First-principles data

When the (110) face of Sc2RuCo (space group Fm-3m) (6.6 Å thick film) is calculated with PET-OMat-S (machine-learned potential), the surface energy is 1.75 J/m^2. We ran PBEsol on the (100) face of ordered Mg0.2Cd0.8S0.6Te0.4 (space group I-4m2) (8.6 Å thick film) and found that its surface energy is 0.34 J/m^2. We ran PBEsol on the (010) face of Rb5H3Cl2 (space group C2/m) (4.3 Å thick film) (remark: doubtful: the cells may differ in a second way, such as a distortion that only some of them made, so their differences needn't come from the stated change) and found that its surface energy is 0.16 J/m^2. We ran PBEsol on the (11-20) face of CsReF6 (space group R-3) (12.1 Å thick film) and found that its surface energy is 0.07 J/m^2. When the (100) face of ordered W0.75Mo0.25 (space group P4/nmm) (4.7 Å thick film) is calculated with SevenNet-l3i5 (machine-learned potential), the surface energy is 4.68 J/m^2. When the (10-10) face of Cu5Si (space group P-62m) (7.6 Å thick film) is calculated with PBEsol, the surface energy is 1.72 J/m^2. We ran r2SCAN+D4 on the (010) face of InAl2As3 (space group Cc) (6.2 Å thick film) and found that its surface energy is 0.88 J/m^2. We ran HISS on the (100) surface of Au9Sn (space group C2/m) (18.6 Å film) (remark: doubtful: it includes the strain energy of another functional's geometry) and found that its surface energy is 1.05 J/m^2. When the (110) face of Y3Rh2In (space group P4/mmm) (7.2 Å thick film) is calculated with PET-MAD-S 1.6 (machine-learned potential), the surface energy is 1.21 J/m^2. When the (100) surface of HfWO4 (space group P4/nmm) (3.5 Å film) is calculated with PBEsol, the surface energy is 1.03 J/m^2. We ran vdW-DF-cx on the (100) face of Sc2ZrIn (space group I4/mmm) (10.9 Å thick film) (remark: doubtful: it includes the strain energy of another functional's geometry) and found that its surface energy is 1.60 J/m^2. When the (101) face of ThCuPO (space group P4/nmm) (10.5 Å thick film) is calculated with r2SCAN, the surface energy is 1.42 J/m^2.